DFT results

* trigonal Ag₂Br₉Cs₃Np (space group #164): r2SCAN+U occupation n_5p per Cs atom 6.0, VBM-referenced center of mass of the occupied Cs 5p partial DOS -7.92 eV, occupation n_4d per Ag atom 9.9, VBM-referenced center of mass of the occupied Ag 4d partial DOS -2.56 eV, occupation n_6d per Np atom 2.2, occupation n_5f per Np atom 3.9
* triclinic Cl₆MnRbSe (space group #1): r2SCAN+U+rVV10 computed energy gap 0.34 eV
* tetragonal BiCoLaSn₂ (space group #123): r2SCAN+rVV10 average net Bader charge per La atom 1.35 e, average net Bader charge per Co atom -0.63 e, average net Bader charge per Sn atom 0.07 e, average net Bader charge per Bi atom -0.86 e
* monoclinic Bi₂Sb₃TeY₆ (space group #12): r2SCAN+rVV10 DOS(EF) (with SOC) 0.21 per eV per atom